Formula  Space group  Case  Theory  Remark  Result
ordered AlAs0.5Sb0.5  R3m  (11-20) facet, d_slab = 4.2 Å  r²SCAN  -  ionization potential 5.66 eV
Ti2Nb2CN3  I4/mmm  -  LDA  -  formation energy -1.58 eV atom⁻¹
Bi3SbTe6  Cm  two-dimensional structure, 2L  rev-vdW-DF2  doubtful  ionization potential 5.12 eV
ordered Al0.75In0.25  I4/mmm  -  r²SCAN  doubtful  electronic density of states near the Fermi level (within about 0.4 eV) 0.422 states/eV per atom